compound	case	functional	remark	result
w-ZnO with 12.5% Ga and 6.25% compensating vacancies on the cation sublattice	zero external stress, random alloy modelled by one Zn39Ga6O48 SQS, no domain walls	r²SCAN	not checked against measurements	e33 1.29 C/m2; e31 -0.48 C/m2; e15 -0.44 C/m2; clamped-film piezoelectric coefficient e31,f -1.13 C/m2
polar orthorhombic (Pca21) HfO2 with Sr on 6.25% of the cation sites and W on 6.25% of the cation sites	mechanically free, single Hf28Sr2W2O64 SQS, monodomain, long axis as 1, polarization as 3, sign of P taken from the fluorite reference	GGA-PBEsol	not checked against measurements	e33 -1.50 C/m2; e31 -2.01 C/m2; e32 -1.47 C/m2; e15 -0.25 C/m2; e24 0.69 C/m2